Calculated properties

In2Ga2AlSb5 in I-4m2 by HSE06 → conduction-band effective mass 0.04 m₀